When gaseous SbCl2Br⁺ (doublet, cation of: bromodichloroantimony) is calculated with ωB97X-D3(BJ), the Sb-Cl distance (center to ligand) is 2.248 Å, the Sb-Br distance is 2.397 Å, the Br-Sb-Cl angle is 109 degrees and the Cl-Sb-Cl angle is 106 degrees.
We ran ωB97X-D3(BJ) on gaseous SbCl2(NHMe)⁺ (doublet, cation of: dichloro(methylamido)antimony) (remark: the ion is at best metastable) and found that its Sb-Cl distance (center to ligand) is 2.284 Å, its Sb-N distance is 2.199 Å, its Cl-Sb-Cl angle is 98 degrees and its Cl-Sb-N angle is 89 degrees.